Computed values

Task: estimate the r2SCAN meta-GGA result for the cesium rubidium gold bromide CsRb2Au3Br6 [No. 12].
Answer: mean bond length between the Rb site and its 6 nearest neighbours 3.482 Å

Q: What does r2SCAN meta-GGA give for BaRbBO3 [No. 12]?
A: The mean bond length between the Rb site and its 6 nearest neighbours is 2.774 Å.